{"compound": "tetragonal Bi1 Cu1 O2 Pb1 Te1", "space_group": "P4/nmm, No. 129", "system": "orbitals: Bi Cu O Pb Te", "method": "r2SCAN+rVV10", "monolayer VBM O(p) fraction [%]": 1, "Pb s contribution to the monolayer valence band maximum [%]": 0.00, "monolayer VBM Pb(p) fraction [%]": 0.00, "Te s contribution to the monolayer valence band maximum [%]": 0.00, "monolayer VBM Te(p) fraction [%]": 70, "Bi s-orbital character of the CBM in the freestanding monolayer [%]": 0.00}